DFT results

bare Ru(0001), band of the antisymmetric C-H stretch of CH3 bonded to C (2 modes per cell) at the reacting site after the step EtSH → SEt* + H* (EtSH dissociates at a bond to H), 1.0 nm² cell by PBEsol (remark: not checked against measurements; the product may have lower forms) => infrared intensity per cell for polarization perpendicular to the surface 2.3 km/mol
H-passivated Si(100)-2×1 surface made up of H–Si–Si–H dimers, band of the rock of CH3 bonded to N (the 2nd highest in wavenumber of 3 such; 2 modes per cell) at the reacting site after the step Si-H* + HfCp(NMe2)3 → Si-Hf(C5H5)(NMe2)2* + HNMe2, cell covering 1.2 square nanometres by PBEsol (remark: not checked against measurements; the product may have lower forms; rough, from few k-points) => I_IR per cell (in-plane, x + y) 0.8 km/mol
bare (110)-oriented Mo, band of the symmetric C-H stretch of CH2 bonded to C and S (one mode per cell) at the reacting site after the step EtSH → SEt* + H* (EtSH dissociates at a bond to H), cell covering 1.1 square nanometres by rev-vdW-DF2 (remark: not checked against measurements; the product may have lower forms) => infrared intensity per cell for polarization perpendicular to the surface 1.3 km/mol
otherwise H-covered Ge(110), band of the antisymmetric deformation of SiH3 bonded to Si (2 modes per cell) at the reacting site after the step Si2H6(g) → Si2H5* + H* (at two bonded surface atoms (bare Ge and bare Ge)), 1.4 nm² cell by r2SCAN+rVV10 (remark: not checked against measurements; this method's intensities are noisy on Si and Ge, and weak ones by twofold or more; the product may have lower forms) => infrared intensity per cell for polarization perpendicular to the surface 49 km/mol